First-principles data

β-Si3N4(0001) with 6.0 NH2 and 6.0 NH per nm², reaction N-H* + SiH3(NiPr2) → N-SiH3* + HNiPr2 (first ligand exchange), 1.50 nm² cell; r2SCAN+rVV10; length of the new Si-N bond in the product 1.71 Å